Calculated properties

1. SnSi3O8 (space group P1): MACE-MPA-0 (machine-learned potential) GH 15.70 GPa, VRH Young's modulus 40.35 GPa, Hill-averaged Poisson ratio 0.285, longitudinal wave velocity of the polycrystalline aggregate 4.684 km/s, transverse sound velocity vt of the polycrystalline aggregate 2.569 km/s, Debye temperature from elastic wave velocities 318.1 K
2. Cd2SSe (space group P3m1): SevenNet-0 (machine-learned potential) GH 14.29 GPa, VRH Young's modulus 38.95 GPa, C11 67.08 GPa, C12 40.21 GPa, C13 34.24 GPa, C33 75.14 GPa
3. EuCoPdAl9 (space group P-6m2): SevenNet-l3i5 (machine-learned potential) GH 24.31 GPa, VRH Young's modulus 66.48 GPa, C11 123.3 GPa, C12 83.91 GPa, C13 62.11 GPa, C33 101.6 GPa
4. PbBrI (space group P3m1): rev-vdW-DF2 GH 7.06 GPa, VRH Young's modulus 18.27 GPa, C11 29.41 GPa, C12 9.62 GPa, C13 10.04 GPa
5. calcium zinc oxide (CaZn3O4) (space group Amm2): MACE-MPA-0 (machine-learned potential) GH 23.22 GPa, VRH Young's modulus 64.59 GPa, Hill-averaged Poisson ratio 0.391, longitudinal wave velocity of the polycrystalline aggregate 5.449 km/s, transverse sound velocity vt of the polycrystalline aggregate 2.306 km/s, Debye temperature from elastic wave velocities 320.0 K
6. sodium copper chloride (NaCuCl2) (space group P4/mmm): DFT-PBE GH 13.84 GPa, VRH Young's modulus 36.88 GPa, C11 55.41 GPa, C12 30.79 GPa, C13 25.68 GPa
7. aluminum nitride (AlN): DFT (LDA) GH 124.9 GPa, VRH Young's modulus 312.1 GPa, C11 391.8 GPa, C12 139.9 GPa, C13 107.5 GPa [experiment: shear modulus = 131 GPa, Young's modulus = 310 GPa (ceramic, 99.8% pure), C11 = 410 GPa, C12 = 140 GPa, C13 = 99 GPa]
8. phosphorus trioxide (P2O3) (space group Fd-3m): SevenNet-l3i5+D3(BJ) (machine-learned potential) GH 4.21 GPa, VRH Young's modulus 10.64 GPa, C11 11.12 GPa, C12 5.75 GPa, C44 5.68 GPa, Hill-averaged Poisson ratio 0.265
9. Ba3In2O5Cl2 (space group I4/mmm): DFT-PBEsol GH 33.67 GPa, VRH Young's modulus 87.58 GPa, C11 136.7 GPa, C12 85.28 GPa, C13 40.72 GPa
10. BeCdSeTe (space group P3m1): PET-MAD-S 1.6 (machine-learned potential) GH 24.52 GPa, VRH Young's modulus 63.42 GPa, C11 81.23 GPa, C12 34.56 GPa, C13 28.54 GPa, C33 119.0 GPa
11. In4Sb3P (space group P-43m): DFT-PBEsol GH 22.39 GPa, VRH Young's modulus 58.04 GPa, C11 68.32 GPa, C12 37.01 GPa, C44 28.46 GPa, Hill-averaged Poisson ratio 0.296
12. scandium indium nitride (ScInN2) (space group P4/mmm): DFT-PBE GH 111.5 GPa, VRH Young's modulus 276.5 GPa, C11 354.2 GPa, C12 66.87 GPa, C13 120.1 GPa
13. strontium hafnate (SrHfO3) (space group Pm-3m), on the lattice of SrTiO3: DFT-PBE GH 138.1 GPa, VRH Young's modulus 358.5 GPa, C11 617.8 GPa, C12 135.3 GPa, C44 93.35 GPa [experiment: unstrained SrHfO3 (orthorhombic perovskite, Pnma): shear modulus = 87.9 GPa (ceramic, 298 K, 91% dense, ultrasonic pulse-echo); unstrained SrHfO3 (perovskite, Pnma): Young's modulus = 194 GPa]
14. zirconium tantalum titanium silicide (ZrTaTi2Si4) (space group Cmmm): PET-OMAD-S (machine-learned potential) GH 43.27 GPa, VRH Young's modulus 117.5 GPa
15. Cs2Na2PBr (space group P4mm): DFT (LDA) GH 8.34 GPa, VRH Young's modulus 22.04 GPa, C11 41.09 GPa, C12 5.22 GPa, C13 15.70 GPa
16. cubic perovskite rubidium manganese fluoride: DFT-PBEsol GH 30.55 GPa, VRH Young's modulus 79.88 GPa, maximum atom-resolved spin moment 4.094 μ_B, Hill-averaged Poisson ratio 0.308, longitudinal wave velocity of the polycrystalline aggregate 4.997 km/s, transverse sound velocity vt of the polycrystalline aggregate 2.634 km/s [experiment: shear modulus = 34.1 GPa (cubic perovskite, 295 K, Hill average of single-crystal elastic constants, ultrasonic pulse), Poisson's ratio = 0.283 (perovskite (cubic), 295 K, Hill average from single-crystal constants, ultrasonic pulse), longitudinal speed of sound = 5.109 km/s (perovskite (cubic), 295 K, Hill average from single-crystal constants, ultrasonic pulse), transverse speed of sound = 2.811 km/s (perovskite (cubic), 295 K, Hill average from single-crystal constants, ultrasonic pulse)]
17. HfWCSi (space group R3m): PET-OMat-S (machine-learned potential) GH 36.70 GPa, VRH Young's modulus 103.4 GPa, C11 259.7 GPa, C12 139.3 GPa, C13 154.4 GPa, C33 280.6 GPa
18. CrTiCN (space group R3m): PET-OMat-S (machine-learned potential) GH 105.2 GPa, VRH Young's modulus 271.5 GPa, C11 375.7 GPa, C12 147.6 GPa, C13 124.2 GPa, C33 405.8 GPa
19. Ni2GeSi (space group Pmn21): MACE-MPA-0 (machine-learned potential) GH 63.50 GPa, VRH Young's modulus 166.6 GPa, Hill-averaged Poisson ratio 0.312, longitudinal wave velocity of the polycrystalline aggregate 5.742 km/s, transverse sound velocity vt of the polycrystalline aggregate 3.002 km/s, Debye temperature from elastic wave velocities 426.9 K
20. Bi5PSe3Te3 (space group P3m1): rVV10 GH 22.24 GPa, VRH Young's modulus 56.12 GPa, C11 78.97 GPa, C12 23.54 GPa, C13 26.97 GPa, C33 48.44 GPa
21. Al3PAs2 (space group P3m1): PET-OMAD-S (machine-learned potential) GH 37.45 GPa, VRH Young's modulus 95.76 GPa, C11 130.2 GPa, C12 47.58 GPa, C13 38.58 GPa, C33 138.3 GPa
22. calcium scandium zirconium oxide (CaSc2ZrO6) (space group P21/c): MACE-MPA-0 (machine-learned potential) GH 62.19 GPa, VRH Young's modulus 156.0 GPa
23. TiSnS3Se (space group P3m1): DFT (LDA) GH 27.42 GPa, VRH Young's modulus 67.76 GPa, C11 146.0 GPa, C12 35.68 GPa, C13 17.12 GPa, C33 37.79 GPa
24. yttrium aluminum gallium carbide (Y6AlGaC2) (space group Fm-3m): PET-MAD-S 1.6 (machine-learned potential) GH 65.36 GPa, VRH Young's modulus 156.8 GPa, C11 182.7 GPa, C12 39.29 GPa, C44 61.45 GPa, Hill-averaged Poisson ratio 0.200